First-principles data

A neutral tin vacancy (V_Sn) (site 2 of 2) in Sn3InAg12 (space group P4/mmm, no. 123) (32-atom cell, from the pure elements) was studied in PBEsol, where its formation energy equals 0.97 eV.

Within r2SCAN, Pt substituting for Pd (15-fold site) in V3Pd4 (space group Cmmm) (1 in 16) is found to have a density of states within about 0.4 eV of the Fermi energy of 0.857 states/eV per atom.

FrRbK2Br3Cl (space group Pm) was studied in HSE06, where its formation enthalpy equals -1.93 eV atom⁻¹.

Within vdW-DF2, Rh4InSn6 (space group I-42m) is found to have a density of states within about 0.4 eV of the Fermi energy of 0.395 states/eV per atom.